[r2SCAN] Co2PtSiGe in Amm2, at 4 GPa: magnetic moment = 0.00 μB/atom
[r2SCAN] Pd₂Ni in I4/mmm, No. 139, magnetic ordering: ferromagnetic: volume = 13.6 Å³/atom